{"compound": "AsO2 (arsenic dioxide)", "space_group": "P-1, no. 2", "method": "r2SCAN+rVV10", "m_dh* [m_0]": 3.9, "N_v at 300 K [cm^-3]": 2e+20, "energy offset between the first and second valence bands [eV]": 0.29}
{"compound": "CeMnCl6", "space_group": "C2/m, no. 12", "method": "r2SCAN+U+rVV10", "m_dh* [m_0]": 3.0, "N_v at 300 K [cm^-3]": 1.3e+20, "ΔE to next VB (same spin) [eV]": 0.36, "ΔE to VB top of opposite spin [eV]": 0.82}
{"compound": "Tl4BiF7", "space_group": "C2/m, no. 12", "method": "r2SCAN+rVV10", "m_dh* [m_0]": 6.0, "N_v at 300 K [cm^-3]": 3.7e+20, "energy offset between the first and second valence bands [eV]": 0.14}
{"compound": "Mn2VI6", "space_group": "C2/m", "method": "r2SCAN+U+rVV10", "m_dh* [m_0]": 2.0, "N_v at 300 K [cm^-3]": 7e+19, "ΔE to next VB (same spin) [eV]": 0.07}
{"compound": "US2I2", "space_group": "C2/m, no. 12", "method": "r2SCAN+rVV10", "m_dh* [m_0]": 19, "N_v at 300 K [cm^-3]": 2e+21, "ΔE to next VB (same spin) [eV]": 0.00}
{"compound": "InVTe2O8", "space_group": "P21/c, no. 14", "method": "r2SCAN+rVV10", "m_dh* [m_0]": 7.2, "N_v at 300 K [cm^-3]": 4.9e+20, "energy offset between the first and second valence bands [eV]": 0.00}
{"compound": "PaS2Cl", "space_group": "Cmcm, no. 63", "method": "r2SCAN+rVV10", "m_dh* [m_0]": 0.61, "N_v at 300 K [cm^-3]": 1.2e+19, "energy offset between the first and second valence bands [eV]": 1.24}
{"compound": "MgCoBr4", "space_group": "C2/m, no. 12", "method": "r2SCAN+U+rVV10", "m_dh* [m_0]": 2.4, "N_v at 300 K [cm^-3]": 9.4e+19, "ΔE to next VB (same spin) [eV]": 0.15}
{"compound": "C18H28FeN14O2Se2", "space_group": "P-1", "method": "r2SCAN+rVV10", "m_dh* [m_0]": 9.3, "N_v at 300 K [cm^-3]": 7.1e+20, "energy offset between the first and second valence bands [eV]": 0.00}
{"compound": "AuSeO4", "space_group": "P-1, no. 2", "method": "r2SCAN+rVV10", "m_dh* [m_0]": 9.2, "N_v at 300 K [cm^-3]": 7.1e+20, "energy offset between the first and second valence bands [eV]": 0.76}
{"compound": "VTc2O8", "space_group": "C2/m", "method": "r2SCAN+rVV10", "m_dh* [m_0]": 4.1, "N_v at 300 K [cm^-3]": 2.1e+20, "ΔE to next VB (same spin) [eV]": 0.34}
{"compound": "InSnF3", "space_group": "P21/m, no. 11", "method": "r2SCAN+rVV10", "m_dh* [m_0]": 2.1, "N_v at 300 K [cm^-3]": 7.5e+19, "energy offset between the first and second valence bands [eV]": 1.53}
{"compound": "V2Se3", "space_group": "C2/m, no. 12", "method": "r2SCAN+rVV10", "m_dh* [m_0]": 3.9, "N_v at 300 K [cm^-3]": 1.9e+20, "ΔE to next VB (same spin) [eV]": 0.02}
{"compound": "Tl2AgBr2Cl", "space_group": "Cmc21, no. 36", "method": "r2SCAN+rVV10", "m_dh* [m_0]": 4.8, "N_v at 300 K [cm^-3]": 2.6e+20, "energy offset between the first and second valence bands [eV]": 0.00}
{"compound": "C14H42CdN4O16", "space_group": "C2", "method": "r2SCAN+rVV10", "m_dh* [m_0]": 5.3, "N_v at 300 K [cm^-3]": 3e+20, "energy offset between the first and second valence bands [eV]": 0.14}
{"compound": "CuC3N3H4Br", "space_group": "P-1, no. 2", "method": "r2SCAN+rVV10", "m_dh* [m_0]": 14, "N_v at 300 K [cm^-3]": 1.2e+21, "energy offset between the first and second valence bands [eV]": 0.03}
{"compound": "AmBr2F", "space_group": "Cm, no. 8", "method": "r2SCAN+rVV10", "m_dh* [m_0]": 20, "N_v at 300 K [cm^-3]": 2.2e+21, "ΔE to next VB (same spin) [eV]": 0.00}
{"compound": "SrSb2O4", "space_group": "C2/m", "method": "r2SCAN+rVV10", "m_dh* [m_0]": 2.6, "N_v at 300 K [cm^-3]": 1.1e+20, "energy offset between the first and second valence bands [eV]": 0.11}
{"compound": "CdIn2Cl2F2", "space_group": "C2/m, no. 12", "method": "r2SCAN+rVV10", "m_dh* [m_0]": 2.9, "N_v at 300 K [cm^-3]": 1.2e+20, "energy offset between the first and second valence bands [eV]": 0.55}
{"compound": "IrHBr4", "space_group": "C2/c", "method": "r2SCAN+rVV10", "m_dh* [m_0]": 6.6, "N_v at 300 K [cm^-3]": 4.3e+20, "energy offset between the first and second valence bands [eV]": 0.00}
{"compound": "C8H24Cl4N2Pb", "space_group": "Cmc21, no. 36", "method": "r2SCAN+rVV10", "m_dh* [m_0]": 1.2, "N_v at 300 K [cm^-3]": 3.4e+19, "energy offset between the first and second valence bands [eV]": 0.90}
{"compound": "Sc(SeH)Se", "space_group": "Pmn21, no. 31", "method": "r2SCAN+rVV10", "m_dh* [m_0]": 0.59, "N_v at 300 K [cm^-3]": 1.1e+19, "energy offset between the first and second valence bands [eV]": 0.09}
{"compound": "OsHBrCl6", "space_group": "P1, no. 1", "method": "r2SCAN+rVV10", "m_dh* [m_0]": 6.2, "N_v at 300 K [cm^-3]": 3.8e+20, "ΔE to next VB (same spin) [eV]": 0.32}
{"compound": "GeP2 (germanium diphosphide)", "space_group": "Pbam, no. 55", "method": "r2SCAN+rVV10", "m_dh* [m_0]": 1.1, "N_v at 300 K [cm^-3]": 2.9e+19, "energy offset between the first and second valence bands [eV]": 0.00}